Computed values

[r2SCAN+rVV10] 2H-MoTe₂ in P6₃/mmc, manganese at an interstitial site (remark: a lower state may be missing): N_unpaired (q = +1) = 4, N_unpaired (q = 0) = 3, m_loc(Mn), q = +1, PAW-sphere projection = 4.03 μ_B, m_loc(Mn), q = 0, PAW-sphere projection = 2.72 μ_B
[r2SCAN on r2SCAN+rVV10 geometries] MgSiO₃ (amorphous), reaction Si-O + H2 → Si-H + H-O of one molecule with one Si-O bond, at one 1.62 Å bond picked for a low product, with the attacked Si bonded to 4 O, and the leaving O to 1 Si and 2 Mg at angles of 91° and 170° to the bond (remark: the same calculation in r2SCAN+rVV10 missed its lab check on reaction energies; a learned potential made the glass; other bonds change too; the search is unsure in glasses with a metal): product-state energy with the free molecule plus empty glass as the zero of energy (negative = more stable) = 0.46 eV
[CCSD(T)//ωB97X-D3(BJ)] gas-phase ion-pair formation e⁻ + BMe2(NEt2) → BMe2⁻ + NEt2⁺ (rearranged) + e⁻ (remark: not checked against measurements): E_th (thermochemical, 0 K) = 10.29 eV
[r2SCAN+rVV10] Ge-topped Si(001)-2×1 surface, otherwise adsorbate-free, band of the scissor of SiH2 bonded to two Ge (one mode per cell) at the reacting site before the step SiH2* → SiH* + H* (bridging neighbouring atoms of two dimers in one row (Ge and Ge)), 2.4 nm² cell: ν̃_harm = 908 cm⁻¹, harmonic frequency of the deuterated isotopologue (D replacing H) = 657 cm⁻¹
[RPBE-D3//r2SCAN+rVV10] atomic N adsorbed on bare zinc-blende ZnS(110), coverage 0.82 per nm² (remark: the same calculation in r2SCAN+rVV10 missed its lab check; a bond of the surface opens): adsorption energy (negative if bound) = -2.25 eV, adsorption energy E_ads, with ½ E(N₂) as the adsorbate reference = 2.81 eV
[harmonic transition-state theory on rev-vdW-DF2] reaction ZrF₄* + AlI₃* → AlFI₃* + ZrF₃* on Al-terminated D023-ZrAl₃(110) (remark: this method missed its lab check on barriers; close to its periodic image, so may depend on the cell's size; further bonds break past the saddle): log10(k_f/s⁻¹) at 200 °C, per site at unit coverages = -2.4, log10(k_f/s⁻¹) at 300 °C, per site at unit coverages = 0.5, log10(k_f/s⁻¹) at 400 °C, per site at unit coverages = 2.5, log10 of the backward rate constant in site⁻¹ s⁻¹ at 300 °C and unit coverages = 13.1
[HSE06 band edges on the r2SCAN+rVV10 line-up] shorted capacitor of tetragonal (P42/nmc) Hf0.5Zr0.5O2 (100) between O-ended IrO2(100) electrodes, 8 cation planes thick, ordered alloy, clamped to the polar phase's lattice, pseudocubic indices, fourfold axis in the plane along the polar phase's long axis, rutile IrO2 strained to fit the film, abrupt single-domain model (remark: this method missed its lab check; an electrode reconstructed): average electron Schottky barrier of the top and bottom interfaces = 3.10 eV, hole Schottky barrier φ_p (top and bottom interface average) = 2.75 eV
[ωB97X-D3(BJ)] transition state of the gas-phase ligand metathesis of SiF₄ with SiCl(CH₃)₃ yielding SiClF₃ and SiF(CH₃)₃, singlet path: interatomic distance R(Si-F) of the incipient bond = 1.98 angstrom, Mayer bond index for the forming Si-F bond = 0.43
[TASK] V_O + H near the interface of a-La₂O₃ on a-SiO₂, 0.5 Å into the amorphous La2O3 from interface 1 (remark: one site in one model; a metastable level in HSE06; the glass itself may hold the carrier; includes a wider rearrangement of the stack; the same calculation in HSE06 missed its lab check): +1/0 trap level above the valence band edge of amorphous La₂O₃ = 4.28 eV
[r2SCAN+rVV10] Q³ α-cristobalite SiO₂(101) surface (4.9 SiOH nm⁻²), band of the bend of OH bonded to Hf (mixed with the torsion of OH bonded to Si; one mode per cell) at the reacting site after the step O-HfCl2(OH)* + H2O → O-HfCl(OH)2* + HCl (earlier: HfCl4 binds at O-H and loses Cl as HCl, then H2O replaces the grafted group's Cl with OH, releasing HCl), 1.6 nm² cell (remark: the product may have lower forms; less sure, as it couples to atoms that were held): contribution of the assigned motion to the band = 55 %
[B2GP-PLYP-D3(BJ)//ωB97X-D3(BJ)] gaseous TiPh(OMe)3, name: trimethoxo(phenyl)titanium (remark: not checked against measurements): vertical ionisation energy (VIE) = 8.53 eV, adiabatic ionization energy (AIE) = 7.75 eV, electron affinity (adiabatic) = 0.42 eV, anion VDE = 1.09 eV
[DD-PBE0 on HSE06 geometries] alpha-Al₂O₃, substitutional nickel impurity at the aluminum site, charge -1, spin 1, about C3 symmetry, nucleus: Al with 6 O at 1.82 to 1.98 Å, 3.52 Å from the atom with the most spin, mean of 3 alike (remark: the isotropic part lacks core polarization): ²⁷Al Fermi contact coupling A_iso = 1.10 MHz, ²⁷Al anisotropic hyperfine constant b (A∥ = a + 2b) = 0.47 MHz
[rev-vdW-DF2] acac* + NH₃* → Hacac* + NH₂* on Rh(100), Hacac: acetylacetone (enol), acac: acetylacetonate: stretched N-H bond length in the TS geometry (bond breaking) = 1.74 angstrom, O-H bond length in the transition state (forming bond) = 1.03 angstrom, ν‡ (magnitude of the imaginary frequency, fixed slab) = 212 cm⁻¹, net Bader charge of the adsorbate at the transition state = -0.69 e, ΔE_ZPE‡ for the forward reaction = -0.06 eV
[rev-vdW-DF2] decomposition of CH₃N* into CH₂N* and H* over Ni/Si-terminated NiSi(010) (lattice constants ordered b < a < c) (remark: not checked against measurements): energy change of the surface reaction, each species adsorbed on its own = 0.47 eV
[r2SCAN+rVV10] (010) β-Ga₂O₃ hydroxylated to 5.8 bridging and 5.8 terminal OH/nm², surface Ga atom (bonded to 5 O, and to O of the adsorbate; 1.7 Å below the adsorbate-free surface's top heavy atom) beside reacted HCOOH (split into CHO2 (on Ga) and H (on O)), coverage 0.73 per nm² (remark: other products may be lower): d_min(Ga–O) = 1.91 angstrom, longest Ga–O bond = 2.12 angstrom, interatomic distance of the Ga-O bond (substrate to adsorbate) = 2.03 angstrom
[DFT-r2SCAN] interstitial H near the interface of GeO2 on Ge(001), 1.9 Å into the amorphous GeO2 from interface 2, bonded to 1 O at charge +1, bonded to 1 Ge at charge -1 (remark: one site in one model; one charge is only metastable; its rebonding leaves an atom further out short of a bond; the same calculation in HSE06 missed its lab check): ε(+1/-1) − E_VBM, Ge = 0.60 eV
[DFT-HSE06] Sn on Si's site near the interface of pseudomorphic Si0.75Ge0.25 on Si(001), 2.1 Å into the Si0.75Ge0.25 from interface 1, at a site bonded to 4 Si (remark: one site in one model; shallow levels aren't counted): q (E_VBM ≤ E_F ≤ E_CBM, Si₀.₇₅Ge₀.₂₅) = 0.00 e
[DFT-PBEsol] perovskite BaTiO3 with 1 Nd for Ba and 1 Al for Ti in 8 formula units, one quasi-random cell, stress-free, space group R3m, pseudocubic axes a ≤ b ≤ c (remark: not checked against measurements): length of lattice vector a = 3.956 angstrom, b lattice parameter = 3.956 angstrom, c lattice parameter = 3.956 angstrom, volume per f.u. = 61.89 Å3, ⟨B–X–B⟩ angle (B = octahedral cation, X = bridging anion) = 174.1 deg, largest deviation of α, β or γ from 90° = 0.1 deg
[DFT-r2SCAN] substitutional Re on the Ru site in amorphous Ru₅₀Ti₅₀, mean over sites (remark: a learned potential made the glass): Bader charge of Re = -1.11 e, Bader volume of Re = 20.9 Å3, local moment on the Re atom = 0 μ_B, shortest Re–X distance (X = any atom) = 2.55 angstrom
[LC-ωPBE-D3(BJ)/SMD//B3LYP-D4] Ge–Si bond oxidation by aqueous H₂O₂/HCl in the GeH(SiH₃)(OH)-SiH₃ cluster model of SiGe, 3 further explicit waters, etchant at 1 mol/L, its parts already together, multistep oxidation (remark: this method missed its lab check): ΔG(separated reactants → product complex) at 25 °C = -441.2 kJ mol⁻¹
[rev-vdW-DF2] the reaction Ru(chd)(CO)3* → Ru(cyclo[CH2CHCHCHCHCH])(CO)3* + H* on Al-terminated RuAl(100) precovered with 14.9 Al per nm², 1.61 nm² cell, chd: 1,3-cyclohexadiene (remark: this method missed its lab check on clean surfaces' barriers; the layer is metastable; it binds differently on the clean surface): transition-state energy relative to that on the clean surface, both referenced to the gas phase = 1.16 eV
[LAK on r2SCAN geometries] amorphous In-Ga-Zn oxide (In:Ga:Zn = 2:3:1), Ga atom (bonded to 5 O; 2.64 Å from the defect) at interstitial H (charge -1; as a hydroxyl; nearest metals Zn at 2.4 Å, Ga at 2.6 Å, In at 2.7 Å, In at 2.8 Å and Ga at 3.0 Å) (remark: such values missed their lab check; a learned potential made the glass; it may ionize in a larger cell; metals trap two of the electrons, and in HSE06 such forms are almost never as stable as charge +1; the sign means little, as η is near 1): ⁷¹Ga quadrupole coupling constant (C_Q) = 10.8 MHz
[rev-vdW-DF2] bond scission in Ir(CH₂CHCH₂)(CO)₃* to give Ir(CH₂CHCH₂)(CO)₂* and CO* on Ir(111) with a pre-existing NH adlayer of density 5.6 nm⁻², 1.61 nm² cell (remark: this method missed its lab check on clean surfaces' barriers; a bond is so stretched that an adsorbate may be little more than its pieces; a ligand is bound by another atom than usual; the layer rearranges into a higher form than its reference, and a lower one may exist; an adsorbed state may be short-lived; the layer has a lower arrangement that the search missed; the search may have missed a lower arrangement of the layer): E_TS − E_IS, with the adsorbed reactant as initial state = 0.00 eV
[r2SCAN molecular dynamics] (110) surface of molybdenum, initially bare, with 1.2 bromine atoms added per square nanometer, recoil ejection of Br from the surface, kick along the outward normal to the Br atom, which has 3 Br-Mo bonds to the surface and is outermost, 0.84 nm² cell at 0 K, one trajectory after a recoil of 4.379 eV: Br restoring force (t = 16.61 fs) = 1.84 eV/Å, Br restoring force (t = 35.69 fs) = 1.81 eV/Å, Br restoring force (t = 54.23 fs) = 1.50 eV/Å, Br restoring force (t = 80.84 fs) = 1.04 eV/Å, Br restoring force (t = 113.35 fs) = 0.58 eV/Å, Br restoring force (t = 149.35 fs) = 0.33 eV/Å
[r2SCAN on HSE06 geometries] rutile GeO₂, substitutional iridium impurity at the germanium site, charge +1, spin 1, about D2h symmetry, nucleus: Ge with 6 O at 1.87 to 1.95 Å, 3.47 Å from the atom with the most spin, mean of 4 alike: ⁷³Ge NQCC (eQV_zz/h) = 17.8 MHz, integrated spin magnetization in the atom's Voronoi volume = -0.001 electrons
[HSE06 on r2SCAN geometries] a-Ga-Zn-O (cation ratio Ga:Zn = 2:1), O atom (bonded to 3 Ga and 1 Zn; 3.14 Å from the defect) at an O vacancy holding one H (charge -1; as H on metal; the missing O was bonded to 3 Ga; nearest metals Ga at 1.2 Å, Ga at 1.8 Å, Ga at 2.8 Å, Ga at 2.9 Å and Zn at 3.5 Å) (remark: such values missed their lab check; a learned potential made the glass; metals trap two of the electrons; the sign means little, as η is near 1): nuclear quadrupole coupling constant C_Q of ¹⁷O = 2.99 MHz
[r2SCAN + T-matrix] GaInZnO₄ in R3m, substitutional manganese impurity at the zinc site, ordered model, charge +1, 4 unpaired electrons (remark: not checked against measurements; the defect's scattering is probably a little low; a charged defect's resonance can depend on the cell's size; leaves out scattering by the defect's spin or reorientation; the real, disordered material conducts heat much less well): lowest-lying phonon scattering resonance frequency, phase-shift derived, sharp or broad = 3.0 THz
[optB88-vdW on rev-vdW-DF2 geometries] pristine (110) facet of W, ordered monolayer of the thiol C18H38S (R-SH → RS* + ½ H2, R = octadecyl), 4.72 molecules per nm², 1 per cell (remark: not checked against measurements; noisy by about 0.05 eV): work function of the bare surface = 5.07 eV
[LAK] B interstitial in an Ru(0001)/amorphous Al₂O₃/Ru(0001) stack, 1.5 Å from the electrode's outer plane at interface 1, 10.5×10¹³ per cm² (remark: one site in one model; only its sign was checked against measurements): shift in electron barrier height (positive if the EWF increases) = 0.00 eV
[r2SCAN+rVV10] amorphous Ta₂O₅ with 4.7 OH/nm², reaction O-H* + O-AlCl2* → (O)2AlCl* + HCl (later ligand exchange; following O-H* + AlCl3 → O-AlCl2* + HCl; the grafted Al is bonded to one O and two OH of the surface), 1.27 nm² cell (remark: one patch of a glass that a learned potential made): ZPVE correction to the activation barrier = -0.13 eV, zero-point correction to ΔE_rxn, to the separated products = -0.14 eV
[DFT (LDA)] monoclinic (P21/c) Hf₀.₅Zr₀.₅O₂ with Al on 3.12% of cation sites and H on 1.56% of anion sites, stress-free, one quasi-random Zr16Hf15AlO63H cell (remark: not checked against measurements): average high-frequency dielectric constant ε_∞ = 5.10
[DFT-r2SCAN] amorphous multicomponent oxide with In, Ga and Zn cations in a mole ratio of 1:2:1, O atom (of a hydroxyl; neighbours Ga at 1.84 Å (which has 4 O), Zn at 2.11 Å (5 O); H at 0.989 Å; 0.99 Å from the defect) at an O vacancy holding two H (charge +2; as one H on metal and a hydroxyl; the missing O was bonded to 2 Ga and 1 Zn; nearest metals Ga at 1.7 Å, Zn at 2.1 Å, Ga at 2.9 Å, Ga at 3.1 Å and Zn at 3.3 Å) (remark: not checked against measurements; a learned potential made the glass; includes a lasting rearrangement of the glass; without the cell's charged background, about 0.2 eV higher per unit of positive charge; with the core hole its sign may differ): initial-state ΔBE(O 1s) vs. the O mean in the defect-free film = 0.48 eV, initial-state O 1s core-level shift (CLS) from the same atom's binding energy in the pristine structure = 1.21 eV